DFT results

the silylation channel of the gas-phase RhCl(PF₃)₂ + SiH₂Cl₂ reaction leading to Rh(SiHCl₂)(PF₃)₂ + HCl was studied in ωB97X-D3(BJ) (remark: an atom bridges the metal and another atom in the product), where its length of the newly formed Rh–Si bond in the first product equals 2.26 Å, its Mayer bond order of the first product's new rhodium–silicon bond equals 0.88 and its Hirshfeld stockholder charge on the first product's rhodium atom equals -0.04 e.